Calculated properties

Compound & Space group & System & Functional & Remark & Result \\
\hline
aqueous-phase Si–H bond breaking induced by NH$_{2}$O⁻ in the SiH$_{2}$(GeH$_{3}$)–H cluster representing SiGe & - & 3 added explicit waters, c(etchant) = 1 mol/L, along the associative path & ωB97M-V/SMD//B3LYP-D4 & this method missed its lab check; the vibrations don't confirm a saddle & electronic energy ΔE of the first TS (formation of the silicon-oxygen bond) with the isolated reactants as zero -24.2 kJ/mol \\
Mo2C & Pbcn & B trapped at a vacancy of C, B next to 6 Mo, including the vacancy's formation, B taken from α-rhombohedral B, removed C referred to the pure element & PBEsol on rescaled r²SCAN geometries & not checked against measurements & dissolution energy neglecting zero-point vibrations 0.05 eV \\